First-principles data

Task: estimate the r²SCAN+D3(BJ) result for Ag₂BiGaSe₄ (I4̄).
Answer: mean electronic relative permittivity 8.415 and long-wavelength refractive index (mean over directions) 2.901

Q: What does HSEsol give for PtNiGeSi (Pmm2) (at 2.5 GPa)?
A: The volume is 13.2 Å³ per atom.

Q: What does DFT-r2SCAN give for Zr₅Cr (Cmmm)?
A: The lowest optical phonon at the zone centre (negative if imaginary) is 39.90 cm⁻¹.

Task: estimate the DFT-HSE06 result for HfRh4Zn2Ga (P4/mmm).
Answer: bulk modulus 200 GPa